Simulation summary

RuNiScY [F-43m, #216] was studied in r2SCAN, where its dNN(Sc–Ni) equals 2.84 Å, its dNN(Y–Ni) equals 2.84 Å and its dNN(Y–Ru) equals 2.84 Å. Within r2SCAN, PdMg4Y5 [P4/mmm, #123] is found to have a dNN(Y–Pd) of 3.08 Å and a dNN(Y–Mg) of 3.26 Å. Within r2SCAN+rVV10, AuZnRbSe2 [Cmme, #67] is found to have a dNN(Au–Se) of 2.44 Å, a dNN(Zn–Se) of 2.49 Å and a dNN(Rb–Se) of 3.60 Å. Within r2SCAN, YLa3Cs4O8 [R-3m, #166] is found to have a dNN(Y–O) of 2.36 Å, a dNN(La–O) of 2.44 Å and a dNN(Cs–O) of 3.10 Å.